| crystal | space group | theory | bulk modulus [GPa] |
|---|---|---|---|
| RbYMnWO6 | P21 | r2SCAN+U+rVV10 | 72 |
| CdSb2S4 | C2/m | r2SCAN+rVV10 | 29 |
| Mg2CdTe3 | Cmc21 | DFT-r2SCAN | 38 |
| BiInO4 | P2/c | DFT-r2SCAN | 146 |
| Sc2HfO5 | Cmcm | DFT-r2SCAN | 170 |
| Ca5ZnO6 | C2/m | r2SCAN+rVV10 | 128 |
| Nb2Ni5 | Ibam | DFT-r2SCAN | 225 |
| CsGaP | Immm | DFT-r2SCAN | 23 |
| HgCd2Te3 | Cc | DFT-r2SCAN | 40 |
| YNiSi2 | Cmcm | DFT-r2SCAN | 131 |
| Ba2Ru3O8 | C2/m | DFT-r2SCAN | 119 |
| LaGaSn | Cmcm | r2SCAN+rVV10 | 56 |
| C5H4O2N4 | P-1 | r2SCAN+rVV10 | 14 |
| Ca3V2O7 | Cmc21 | DFT-r2SCAN | 164 |
| BaLa2Mn6Si6 | I4/mmm | DFT-r2SCAN | 64 |
| CsDyO2 | P63/mmc | DFT-r2SCAN | 88 |
| BaIrAs | P213 | DFT-r2SCAN | 87 |
| Y5Ge4 | Pnma | DFT-PBEsol | 76 |
| Zr4NiP | P4/mcc | DFT-PBEsol | 137 |
| TiSn2Se4 | Pbam | r2SCAN+rVV10 | 21 |
| CuMg5O6 | C2/m | DFT-r2SCAN | 166 |
| Ga2AsSe | P4/mmm | DFT-r2SCAN | 77 |
| TiNb3N6 | P21/m | DFT-r2SCAN | 261 |
| LiSc3Pt4 | P4/mmm | r2SCAN+rVV10 | 150 |